First-principles data

monoclinic Ga2O3, In_Ga-Li_Ga, charge -1, spin 1/2, on the Ga site with 4 O at a mean 1.84 Å and the Ga site with 6 O at a mean 2.00 Å, about C1 symmetry, nucleus: Li with 4 O at 1.83 to 2.00 Å, part of the defect, 2.0 Å from the atom with the most spin by hybrid DFT (HSE06) => a_iso(⁷Li) -2.74 MHz, ⁷Li dipolar hyperfine coupling T (A∥ = a_iso + 2T) 3.03 MHz, CQ(⁷Li) -0.22 MHz, asymmetry parameter of the electric-field-gradient (EFG) tensor 0.11, spin-up minus spin-down electron count in the atom's Voronoi cell -0.001 electrons, l = 1 component of the spin population in the atom's PAW sphere -0.001 electrons